Computed values

formula & symmetry & system & experiment & theory & remark & highest-frequency Γ mode without LO–TO splitting [1/cm] \\
\hline
Al3NP2 & Imm2, no. 44 & at 15 GPa & - & r2SCAN & without LO-TO splitting & 758 \\
AgAu5In2 & I4/mmm & - & - & r2SCAN & without LO-TO splitting & 145 \\
Zn4S3Te & R3m & -1.5% uniaxial strain along [0001] & - & r2SCAN & without LO-TO splitting & 341 \\
gamma-MoC & - & - & - & LDA & without LO-TO splitting & 626 \\
NbHf3N4 & Pmmm, no. 47 & - & - & MACE-MPA-0 (machine-learned potential) & without LO-TO splitting & 494 \\
Ag2AuY3 & P-3m1, no. 164 & - & - & PET-OMAD-S (machine-learned potential) & without LO-TO splitting & 148 \\
LaCuOS & P4/nmm & - & - & PBEsol & without LO-TO splitting & 464 \\
TiNbPtAl3 & Amm2 & - & - & r2SCAN & without LO-TO splitting & 370 \\
CuPdLa2Ge2 & P-6m2, no. 187 & at 3 GPa & - & PBEsol & without LO-TO splitting & 243 \\
ordered Cd0.75Zn0.25Se & R3m, no. 160 & - & - & Stillinger-Weber (force field) & without LO-TO splitting & 311 \\
In2Ge2S7 & Fd-3m, no. 227 & - & - & HSE06 & without LO-TO splitting & 405 \\
Ga5PAsSb3 & R3m & +1.6% biaxial strain in the (10-10) plane, other dimensions held & - & PET-OMAD-S (machine-learned potential) & without LO-TO splitting & 325 \\
Pt3Pd2Cu & P-3m1 & - & - & EAM (force field) & without LO-TO splitting & 231 \\
In3Ga2P3Sb2 & R3m & - & - & PBEsol & without LO-TO splitting & 341 \\
MgAu2SiSe2Te2 & C2, no. 5 & - & - & PET-OMAD-S+D3(BJ) (machine-learned potential) & without LO-TO splitting & 398 \\
PtMnZr & P4/nmm, no. 129 & - & - & HSE06 & not the ground state; without LO-TO splitting & 245 \\
HgCd2Te3 & P3m1, no. 156 & - & - & r2SCAN & without LO-TO splitting & 149 \\
ordered Mg0.2Hg0.8Se0.4Te0.6 & R3m, no. 160 & on the lattice of CdHg4Se2Te3 & - & PBEsol & without LO-TO splitting & 257 \\
TiSiC2 & P-4m2, no. 115 & - & - & MACE-MPA-0 (machine-learned potential) & without LO-TO splitting & 634 \\
4H-Ge & P63/mmc & -0.8% uniaxial strain along [11-20] & unstrained Ge (diamond, Fd-3m): highest zone-centre phonon = 300.7 cm⁻¹ (single crystal, 298 K, Raman scattering) & PET-OMat-S (machine-learned potential) & without LO-TO splitting & 280 \\
AlPt2ScCa & I-4m2, no. 119 & - & - & PBEsol & without LO-TO splitting & 326 \\
AlWO4 & C2/m, no. 12 & +1% biaxial strain in the (010) plane, other dimensions held & - & HSE06 & without LO-TO splitting & 881 \\
Ru4NbMoTi2 & P4/mmm, no. 123 & - & - & MACE-MPA-0 (machine-learned potential) & without LO-TO splitting & 259 \\
Rh3Ca2As & R-3m, no. 166 & - & - & HSE06 & without LO-TO splitting & 269 \\
CdPb6Se7 & I4/mmm, no. 139 & - & - & SevenNet-0 (machine-learned potential) & without LO-TO splitting & 162 \\
ordered Mg0.25Cd0.75S & Pmm2, no. 25 & - & - & PBEsol & without LO-TO splitting & 339 \\
Ag5Sr & P6/mmm, no. 191 & - & - & r2SCAN & without LO-TO splitting & 183 \\
A15 AuNb3 & - & -1.5% biaxial strain in the (111) plane & - & PBEsol & without LO-TO splitting & 245 \\
CaPtSi2 & P63/mmc & - & - & SOGGA & without LO-TO splitting & 344 \\
Li5Ni & P-62m & - & - & MACE-MPA-0 (machine-learned potential) & without LO-TO splitting & 390 \\
InMg2N & P63/mmc, no. 194 & - & - & PBEsol & without LO-TO splitting & 489 \\
InZrSc2 & P4/mmm, no. 123 & - & - & AM05 & without LO-TO splitting & 214 \\